Calculated properties

Crystal	Symmetry	Theory	Spin-splitting energy ΔE (VB) [meV]	Valence-band spin-splitting constant [eV Å]	SOC-induced conduction-band spin splitting [meV]	Conduction band spin splitting parameter α_c [eV Å]
SnBa2O2Se2	I4/mmm	r2SCAN with spin–orbit coupling	0.00	0.00	0.00	0.00